Calculated properties

Formula; Space group; Method; Mean absorption cross section per unit volume of a small sphere in water at wavelengths from 700 to 1350 nm [μm² per μm³]; Mean absorption cross section per unit volume of a small sphere in water at wavelengths from 400 to 700 nm [μm² per μm³]
hexagonal SnRh4Sc6; P-6m2; DFT (r2SCAN); 6.3; 12.3